Calculated properties

a single Ru adatom on bare TiC(100) by r2SCAN+rVV10 => dTS(ad–C), shortest, lowest-barrier hop 1.86 Å, vertical distance above the clean surface's outermost atom at the saddle of the minimum-barrier hop 1.75 Å, atoms-in-molecules (AIM) charge at the saddle point of the minimum-barrier hop -0.03 e, absolute Hirshfeld spin moment of the adatom at the saddle point of the easiest hop 1.92 μ_B
single Ru adatom on Ru(0001) at an C coverage of 0.25 ML by r2SCAN+rVV10 (remark: the adatom is metastable, as it's lower once it enters or rearranges the surface; the added element's arrangement is assumed) => closest C separation at the energetically most favourable adsorption site 1.88 Å, height above the topmost atom of the clean surface at the most stable adsorption site 1.13 Å, Bader charge at the lowest-energy site 0.48 e, magnitude of the adatom's Hirshfeld magnetic moment (spin only) at the lowest-energy site 0.00 μ_B
single Ta adatom on clean TaC(100) by r2SCAN+rVV10 => closest C separation at the energetically most favourable adsorption site 1.92 Å, height above the topmost atom of the clean surface at the most stable adsorption site 1.80 Å, Bader charge at the lowest-energy site 0.34 e, magnitude of the adatom's Hirshfeld magnetic moment (spin only) at the lowest-energy site 0.00 μ_B
a single Ru adatom on graphene by r2SCAN+rVV10 => dTS(ad–C), shortest, lowest-barrier hop 2.02 Å, vertical distance above the clean surface's outermost atom at the saddle of the minimum-barrier hop 2.04 Å, atoms-in-molecules (AIM) charge at the saddle point of the minimum-barrier hop 0.35 e, absolute Hirshfeld spin moment of the adatom at the saddle point of the easiest hop 1.88 μ_B